crystal, space group, system, method, result
TiVO4, I-4m2, +1.2% biaxial strain in the (001) plane, PBE, density of states within about 0.2 eV of the Fermi energy 0.555 states/eV per atom; spin polarisation of the electronic states near the Fermi level 94.83 %; maximum atom-resolved spin moment 0.973 μ_B; energy relative to the unstrained structure 2.582 meV/atom; average in-plane stress (tensile positive) 3.281 GPa
HfCo2Si, P4/mmm, -1% uniaxial strain along [110], PBEsol, density of states within about 0.2 eV of the Fermi energy 0.682 states/eV per atom; energy relative to the unstrained structure 0.777 meV/atom; applied uniaxial stress (σ > 0 for tension) -2.014 GPa